We ran scattering in proportion to the density of states in r2SCAN with spin-orbit coupling on Bi2Po2Te in R-3m (temperature: 300, doping: 20) and found that its n-type Seebeck coefficient S (n = 10²⁰ cm⁻³, T = 300 K, scattering rate ∝ DOS) is -27 uV/K and its S (p = 10²⁰ cm⁻³, T = 300 K, τ⁻¹ ∝ DOS) is 11 uV/K.
When Na2Hg2Te3 in R-3m (temperature: 300, doping: 20) is calculated with scattering in proportion to the density of states in r2SCAN with spin-orbit coupling, the n-type Seebeck coefficient S (n = 10²⁰ cm⁻³, T = 300 K, scattering rate ∝ DOS) is 1 uV/K and the S (p = 10²⁰ cm⁻³, T = 300 K, τ⁻¹ ∝ DOS) is -95 uV/K.
When CsKAg4Te2Se in C2/m (temperature: 300, doping: 20) is calculated with scattering in proportion to the density of states in r2SCAN with spin-orbit coupling, the n-type Seebeck coefficient S (n = 10²⁰ cm⁻³, T = 300 K, scattering rate ∝ DOS) is -12 uV/K and the S (p = 10²⁰ cm⁻³, T = 300 K, τ⁻¹ ∝ DOS) is 42 uV/K.
When NdNiSb in F-43m (temperature: 300, doping: 20) is calculated with scattering in proportion to the density of states in r2SCAN with spin-orbit coupling, the n-type Seebeck coefficient S (n = 10²⁰ cm⁻³, T = 300 K, scattering rate ∝ DOS) is -205 uV/K and the S (p = 10²⁰ cm⁻³, T = 300 K, τ⁻¹ ∝ DOS) is 75 uV/K.